When TbH2Br (R-3m) is calculated with r²SCAN+rVV10 shifted to the HSE06 gap (remark: 4f levels left out), the calculated energy difference ΔE (absorption onset minus band gap) is 0.30 eV, the optical absorption edge at 10 μm⁻¹ (direct transitions only) is 2.73 eV, the linear absorption coefficient (direct transitions, 589 nm) is 0.00 per μm and the photovoltaic efficiency limit of a 0.5 μm film from direct optical transitions is 7.7 %.
When triclinic Zn9CuMn2 (P-1, No. 2) is calculated with DFT (r2SCAN), the mean Bader basin volume V_Bader of Mn is 12.9 Å^3, the mean Bader basin volume V_Bader of Cu is 13.6 Å^3 and the mean Bader basin volume V_Bader of Zn is 14.0 Å^3.